## ordered BeTe$_{0.75}$Se$_{0.25}$ (I-42m), start: r²SCAN
GW (G0W0 from r²SCAN) results
theoretical energy gap: 3.4 eV

## La4IrCu2Si3HBr (P3m1)
r2SCAN results
theoretical energy gap: 0.0 eV

## ordered W$_{0.5}$Mo$_{0.5}$O$_3$ (P2$_1$/c)
DD-r²SCANH with spin-orbit coupling results
theoretical energy gap: 3.3 eV

## ZnBeSe$_2$ (Pmn2$_1$)
HSEsol results
theoretical energy gap: 3.1 eV

## MgSnAs$_2$ (Pna2$_1$)
HSE06 results
theoretical energy gap: 1.4 eV

## Ti$_8$C$_3$N$_4$ (R-3m)
r2SCAN results
theoretical energy gap: 0.0 eV

## Tl$_2$GeO$_3$ (R-3m), without spin polarization
HSE06 results
theoretical energy gap: 3.5 eV

## Li$_4$GeSe$_4$ (Pnma)
an optimally tuned hybrid with spin-orbit coupling results
theoretical energy gap: 3.3 eV

## LiAl$_3$As$_2$Se$_2$ (P-4m2)
G0W0 with spin-orbit coupling results
theoretical energy gap: 3.1 eV

## ScCuGe (P-62m)
HSE06 results
theoretical energy gap: 0.0 eV

## Mg$_6$Cu$_7$ (R-3m)
r2SCAN results
theoretical energy gap: 0.0 eV

## Ba$_3$Tb$_2$O$_4$(O$_2$)$_2$ (Cmce)
r2SCAN results
remark: 4f levels left out
theoretical energy gap: 2.9 eV